BLYP predicts that Ti2LiNaS4 (P2_1/m, #11) (2/2 SL) has a density of states within about 0.4 eV of the Fermi level of 0.524 states/eV per atom.